Q: What does PBEsol give for Zn4Te3O (space group No. 8)?
A: The E_f is -0.48 eV per atom.

Task: estimate the PBEsol result for Cu2CsBr3 (space group No. 63).
Answer: electron effective mass 0.31 m_0

Q: What does MACE-MPA-0 (machine-learned potential) give for Pt2Co3Mn5 (space group No. 123)?
A: The E_f is -0.19 eV per atom.

Task: estimate the PBE result for ZrCuLiS3 (space group No. 63) (+2.25% biaxial strain in the (001) plane).
Answer: strain energy 5.701 meV per atom and mean in-plane stress (negative in compression) 2.228 GPa